WC run on Y4Sb3S in Pmm2 finished: density of states N(E) averaged over approximately E_F ± 0.2 eV = 0.361 states/eV per atom
r2SCAN run on Zr2VNiGe2 in P-4m2 finished: density of states N(E) averaged over approximately E_F ± 0.2 eV = 0.592 states/eV per atom, spin polarization around the Fermi energy = 15.64 %, maximum spin magnetic moment on a single atom = 1.374 μ_B
HSE06 run on Ta2W6NbCo in Amm2 finished: density of states N(E) averaged over approximately E_F ± 0.2 eV = 0.417 states/eV per atom, spin polarization around the Fermi energy = 7.83 %, maximum spin magnetic moment on a single atom = 2.018 μ_B
WC run on Lu3Rh2Pt in P4/mmm (remark: doubtful) finished: density of states N(E) averaged over approximately E_F ± 0.2 eV = 0.424 states/eV per atom
r2SCAN run on InGa2Se4 in P-42m, under biaxial strain of +2.4% in the (100) plane finished: density of states N(E) averaged over approximately E_F ± 0.2 eV = 0.319 states/eV per atom
r2SCAN run on Y2TaNbSn2 in P-4m2 finished: density of states N(E) averaged over approximately E_F ± 0.2 eV = 0.943 states/eV per atom
PBEsol run on Cu3Pd3In2SnSb in Pm, under biaxial strain of +0.5% in the (001) plane finished: density of states N(E) averaged over approximately E_F ± 0.2 eV = 0.284 states/eV per atom, average in-plane stress (σ_xx + σ_yy)/2 (tensile > 0) = 0.924 GPa
r2SCAN run on Mn2Fe2Co3 in R3m finished: density of states N(E) averaged over approximately E_F ± 0.2 eV = 0.758 states/eV per atom, spin polarization around the Fermi energy = -61.95 %, maximum spin magnetic moment on a single atom = 3.722 μ_B
r2SCAN run on Co3Ni3Cu in Cm finished: density of states N(E) averaged over approximately E_F ± 0.2 eV = 0.881 states/eV per atom, spin polarization around the Fermi energy = -68.57 %, maximum spin magnetic moment on a single atom = 1.973 μ_B
HSE06 run on ordered Sb2Se0.5Te2.5 in Imm2, under 3 GPa finished: density of states N(E) averaged over approximately E_F ± 0.2 eV = 0.538 states/eV per atom
PBEsol run on Ti2S in P63/mmc finished: density of states N(E) averaged over approximately E_F ± 0.2 eV = 0.702 states/eV per atom, G_H = 74.32 GPa, isotropic Young's modulus in the Voigt–Reuss–Hill (VRH) scheme = 188.6 GPa, elastic stiffness coefficient c11 = 197.2 GPa, elastic stiffness coefficient c12 = 87.15 GPa, elastic stiffness coefficient c13 = 96.72 GPa
r2SCAN-L run on Hf2Ta3N4 in P-3m1 finished: density of states N(E) averaged over approximately E_F ± 0.2 eV = 0.311 states/eV per atom
LDA run on WRh7 in Fm-3m finished: density of states N(E) averaged over approximately E_F ± 0.2 eV = 0.949 states/eV per atom
r2SCAN run on Ru3Co2Al5 in R-3m, under 3 GPa finished: density of states N(E) averaged over approximately E_F ± 0.2 eV = 0.545 states/eV per atom
PBEsol run on Ga2Al2N3P in Cm, +1% [001] uniaxial strain finished: density of states N(E) averaged over approximately E_F ± 0.2 eV = 0.039 states/eV per atom, ΔE vs. the undeformed cell = 0.770 meV atom⁻¹, uniaxial normal stress (compression negative) = 1.894 GPa
r2SCAN run on KAgCl3 in R-3c, +1.6% (0001) biaxial strain, out-of-plane dimension fixed finished: density of states N(E) averaged over approximately E_F ± 0.2 eV = 0.278 states/eV per atom, ΔE vs. the undeformed cell = 2.870 meV atom⁻¹, average in-plane stress (σ_xx + σ_yy)/2 (tensile > 0) = 1.277 GPa
HSEsol run on La2Ir3CuGa4 in P-4m2, -1% biaxial strain in the (110) plane finished: density of states N(E) averaged over approximately E_F ± 0.2 eV = 0.578 states/eV per atom, average in-plane stress (σ_xx + σ_yy)/2 (tensile > 0) = -0.385 GPa
r2SCAN run on Co3NiAl2 in Cm, +0.8% biaxial strain in the (100) plane finished: density of states N(E) averaged over approximately E_F ± 0.2 eV = 0.628 states/eV per atom, spin polarization around the Fermi energy = -43.77 %, maximum spin magnetic moment on a single atom = 1.654 μ_B, ΔE vs. the undeformed cell = 0.311 meV atom⁻¹, average in-plane stress (σ_xx + σ_yy)/2 (tensile > 0) = 0.542 GPa
optB86b-vdW run on Ni3In in Pm-3m, +1.5% shear strain between [001] and [110] finished: density of states N(E) averaged over approximately E_F ± 0.2 eV = 1.040 states/eV per atom, mean carrier speed at the Fermi energy = 2.306 10⁵ m/s, spin polarization around the Fermi energy = -48.12 %, maximum spin magnetic moment on a single atom = 0.251 μ_B, ΔE vs. the undeformed cell = 0.878 meV atom⁻¹, τ = 1.462 GPa
PBEsol run on ZrN in P-62m, in the ZrO lattice finished: density of states N(E) averaged over approximately E_F ± 0.2 eV = 0.584 states/eV per atom, G_H = 90.37 GPa, isotropic Young's modulus in the Voigt–Reuss–Hill (VRH) scheme = 240.1 GPa, elastic stiffness coefficient c11 = 313.4 GPa, elastic stiffness coefficient c12 = 209.5 GPa, elastic stiffness coefficient c13 = 151.9 GPa; vs experiment: unstrained ZrN (cubic rocksalt, Fm-3m): shear modulus = 157 GPa; unstrained ZrN (fcc, Fm-3m): Young's modulus = 510 GPa
LDA run on Ru2B3 in P63/mmc, under 5 GPa finished: density of states N(E) averaged over approximately E_F ± 0.2 eV = 0.201 states/eV per atom
WC run on MnPt6In in P4/mmm finished: density of states N(E) averaged over approximately E_F ± 0.2 eV = 0.799 states/eV per atom, spin polarization around the Fermi energy = 14.01 %, maximum spin magnetic moment on a single atom = 3.603 μ_B
HSE06 run on WAlGe in I4mm finished: density of states N(E) averaged over approximately E_F ± 0.2 eV = 0.342 states/eV per atom, mean carrier speed at the Fermi energy = 4.990 10⁵ m/s, G_H = 122.0 GPa, isotropic Young's modulus in the Voigt–Reuss–Hill (VRH) scheme = 300.7 GPa, elastic stiffness coefficient c11 = 268.8 GPa, elastic stiffness coefficient c12 = 188.1 GPa
r2SCAN run on RhSn in C2/m finished: density of states N(E) averaged over approximately E_F ± 0.2 eV = 0.243 states/eV per atom, mean carrier speed at the Fermi energy = 4.855 10⁵ m/s
TM run on MoSi2-type Cr2Al finished: density of states N(E) averaged over approximately E_F ± 0.2 eV = 0.827 states/eV per atom, mean carrier speed at the Fermi energy = 2.829 10⁵ m/s
HSE06 run on BaPd2Ga in Pmmn finished: density of states N(E) averaged over approximately E_F ± 0.2 eV = 0.315 states/eV per atom
PBEsol run on FeRuPt4Ni4 in P4mm, under biaxial strain of -0.75% in the (110) plane finished: density of states N(E) averaged over approximately E_F ± 0.2 eV = 1.383 states/eV per atom, spin polarization around the Fermi energy = -36.82 %, maximum spin magnetic moment on a single atom = 2.791 μ_B, ΔE vs. the undeformed cell = 1.594 meV atom⁻¹, average in-plane stress (σ_xx + σ_yy)/2 (tensile > 0) = -2.641 GPa
PBEsol run on rock-salt NbC in Fm-3m finished: density of states N(E) averaged over approximately E_F ± 0.2 eV = 0.359 states/eV per atom, mean carrier speed at the Fermi energy = 8.190 10⁵ m/s, G_H = 212.9 GPa, isotropic Young's modulus in the Voigt–Reuss–Hill (VRH) scheme = 523.3 GPa, elastic stiffness coefficient c11 = 716.8 GPa, elastic stiffness coefficient c12 = 124.2 GPa; vs experiment: shear modulus = 182 GPa, Young's modulus = 580 GPa, C11 = 620 GPa (rock salt, single crystal), C12 = 200 GPa (rock salt, single crystal)
r2SCAN+rVV10 run on TiMoPt4Ag2 in P-4m2 finished: density of states N(E) averaged over approximately E_F ± 0.2 eV = 0.486 states/eV per atom, spin polarization around the Fermi energy = 65.14 %, maximum spin magnetic moment on a single atom = 2.475 μ_B
PBEsol run on Fe3CoPt2Ni2 in Pmmm, +0.75% [100] uniaxial strain finished: density of states N(E) averaged over approximately E_F ± 0.2 eV = 0.772 states/eV per atom, spin polarization around the Fermi energy = -40.20 %, maximum spin magnetic moment on a single atom = 2.793 μ_B, ΔE vs. the undeformed cell = 0.365 meV atom⁻¹, uniaxial normal stress (compression negative) = 1.426 GPa
MS0 run on CrO in P42/mmc, in the CuO lattice finished: density of states N(E) averaged over approximately E_F ± 0.2 eV = 0.215 states/eV per atom, mean carrier speed at the Fermi energy = 5.993 10⁵ m/s, spin polarization around the Fermi energy = -16.37 %, maximum spin magnetic moment on a single atom = 3.015 μ_B
LDA run on Ag3Cu2NiSn2 in R3m, under 12 GPa finished: density of states N(E) averaged over approximately E_F ± 0.2 eV = 0.294 states/eV per atom